{"compound": "In5 Nb2 (100) surface", "space_group": "#127", "system": "15.0 Å thick", "method": "r²SCAN", "E_surf [J/m²]": 1.4}
{"compound": "Ba1 Sb2 Zn2 (100) surface", "space_group": "#129", "system": "5.0 Å thick", "method": "PBEsol", "E_surf [J/m²]": 0.5}
{"compound": "Cu1 Hf4 Si1", "space_group": "#124", "system": "neutral Hf vacancy, 24 atoms per supercell, pure elements as reference", "method": "MACE-MPA-0 (machine-learned potential)", "formation enthalpy [eV]": 3.0}
{"compound": "β2-Na2UF6", "method": "HSE06", "remark": "doubtful", "computed maximum gap around the Fermi energy [eV]": 3.492}
{"compound": "MgCd3SSe3", "space_group": "Cm", "method": "PBEsol", "min. optical phonon freq. at Γ (imag. as negative) [cm-1]": 36.32}
{"compound": "Ag5Cu3", "space_group": "I4mm", "system": "(100) surface, 5.9 Å film", "method": "WC", "electron work function [eV]": 4.3}
{"compound": "A15 Mo3Ge", "space_group": "#223", "system": "Sr incorporated on the Mo sublattice, on 1 of 24 sublattice sites", "method": "r²SCAN", "lattice parameter a [Å]": 4.974, "mean distance between the dopant and its 14 nearest neighbours [Å]": 2.957, "volumetric strain based on volume per atom [%]": 2.400}
{"compound": "Ag2CdGeSe2Te2", "space_group": "Fmm2", "system": "(110) surface, 15.3 Å film", "method": "MACE-MPA-0+D3(BJ) (machine-learned potential)", "E_surf [J/m²]": 0.5}
{"compound": "Al8 As3 P1 Sb4", "space_group": "#160", "system": "Sn incorporated on the Sb sublattice (site 1 of 4), 25% Sn doping", "method": "PBEsol", "remark": "doubtful", "total spin moment ms of the cell [μ_B]": 0.372, "highest spin magnetic moment among all atomic sites [μ_B]": 0.126}
{"compound": "Pt3 Si5 Ti1 V1", "space_group": "#156", "system": "Fe incorporated on the Pt sublattice (site 3 of 3), on 1 of 9 sublattice sites", "method": "vdW-DF-C09", "mean density of states in a window of roughly ±0.4 eV centred on EF [states/eV per atom]": 0.511}
{"compound": "As2 Ni1 Rb2", "space_group": "#63", "system": "neutral Rb vacancy (16-fold site), 30 atoms/cell", "method": "r2SCAN+rVV10", "total spin moment ms of the cell [μ_B]": 1, "highest spin magnetic moment among all atomic sites [μ_B]": 0.305}
{"compound": "Mg1 O8 Si2 Zn3", "space_group": "#5", "system": "neutral Zn vacancy (site 2 of 2), 28 atoms/cell", "method": "PBEsol", "total spin moment ms of the cell [μ_B]": 2, "highest spin magnetic moment among all atomic sites [μ_B]": 0.221}
{"compound": "O1 Zr3", "system": "thin film exposing the (11-20) face, thickness ~11 Å, Sn replacing the outermost Zr atoms", "method": "MVS", "electron work function [eV]": 4.8}
{"compound": "Ga1 Ir2 W1", "space_group": "#123", "method": "HSE06", "remark": "doubtful: it includes the strain energy of another functional's geometry", "heat of formation [eV/atom]": -0.5}
{"compound": "As2 In6 P3 Sb1", "space_group": "#6", "system": "neutral P vacancy (site 3 of 3), 24 atoms per supercell, pure elements as reference", "method": "HSE06", "remark": "doubtful: it includes the strain energy of another functional's geometry", "formation enthalpy [eV]": 2.9}
{"compound": "NaCl-type indium monophosphide", "system": "Cl incorporated on the P sublattice, on 1 of 16 sublattice sites", "method": "BLYP", "remark": "doubtful: it includes the strain energy of another functional's geometry", "ΔE_sub [eV]": -2.6}
{"compound": "Mo5B2P", "space_group": "Fmmm", "system": "S substituting for P, 1 in 4", "method": "PBEsol", "ΔE_sub [eV]": 1.2}
{"compound": "InAlPSb", "space_group": "Pmm2", "system": "neutral In vacancy (site 1 of 3), 24-atom cell, from the pure elements", "method": "HSE06", "remark": "doubtful: it includes the strain energy of another functional's geometry", "formation enthalpy [eV]": 1.9}
{"compound": "Co2 Fe2 Mn3 (11-20) surface", "space_group": "#160", "system": "4.8 Å thick", "method": "MEAM (force field)", "E_surf [J/m²]": 1.9}
{"compound": "TaCo2NiSi5", "space_group": "P3m1", "method": "PBEsol", "remark": "without LO-TO splitting", "highest Γ-point phonon frequency [cm-1]": 392}
{"compound": "W4Pt5Cu", "space_group": "P4/mmm", "method": "EAM (force field)", "remark": "without LO-TO splitting", "highest Γ-point phonon frequency [cm-1]": 194}
{"compound": "Al6 Mn1", "space_group": "#63", "system": "Cu incorporated on the Mn sublattice, on 1 of 4 sublattice sites", "method": "BEEF-vdW", "mean density of states in a window of roughly ±0.4 eV centred on EF [states/eV per atom]": 0.366}
{"compound": "Pt3 Se4", "space_group": "#166", "method": "r2SCAN+rVV10", "mean density of states in a window of roughly ±0.4 eV centred on EF [states/eV per atom]": 0.319}
{"compound": "Ir7 Mo1", "space_group": "#225", "system": "Ni incorporated on the Ir sublattice (next to 10 Ir and 2 Mo), on 1 of 28 sublattice sites", "method": "r2SCAN+rVV10", "mean density of states in a window of roughly ±0.4 eV centred on EF [states/eV per atom]": 0.777}
{"compound": "Ca2 Ge3 Mn1 Ni4", "space_group": "#21", "system": "Sr incorporated on the Ca sublattice, on 1 of 6 sublattice sites", "method": "PBEsol", "remark": "not the ground state", "lattice parameter a [Å]": 5.650, "b-axis length [Å]": 5.653, "c-axis length [Å]": 9.931, "mean distance between the dopant and its 16 nearest neighbours [Å]": 3.146, "volumetric strain based on volume per atom [%]": 1.208}
{"compound": "As1 Cd1 Pb1 Sb1", "space_group": "#24", "method": "AM05", "volume per atom [Å³/atom]": 33}
{"compound": "Ba1 Cu2 Ni1", "space_group": "#160", "method": "MS0", "mean density of states in a window of roughly ±0.2 eV centred on EF [states/eV per atom]": 0.536, "Fermi velocity averaged over the Fermi surface [10⁵ m/s]": 5.052}
{"compound": "TiRhAs", "space_group": "P31m", "system": "neutral As vacancy (next to 6 Rh and 3 Ti), 27-atom cell", "method": "PBEsol", "mean density of states in a window of roughly ±0.4 eV centred on EF [states/eV per atom]": 0.775}
{"compound": "I6 Na2 U1", "space_group": "#148", "system": "freestanding sheet, 1-layer slab", "method": "rVV10", "average nearest-neighbour interatomic distance [Å]": 3.087, "out-of-plane distance between the outermost atoms [Å]": 3.638, "lattice parameter a [Å]": 7.712}
{"compound": "Fe2Ir", "space_group": "C2/m", "system": "(100) surface, 4.2 Å film", "method": "BEEF-vdW", "mean density of states in a window of roughly ±0.2 eV centred on EF [states/eV per atom]": 1.250, "spin polarization P close to the Fermi level [%]": -29.61, "highest spin magnetic moment among all atomic sites [μ_B]": 2.982}
{"compound": "Co7 Ni5 Pd2", "space_group": "#156", "method": "PBEsol", "bulk elastic modulus [GPa]": 229}
{"compound": "Fe1 Pd5 (010) surface", "space_group": "#65", "system": "22.9 Å thick", "method": "PBEsol", "electron work function [eV]": 5.0}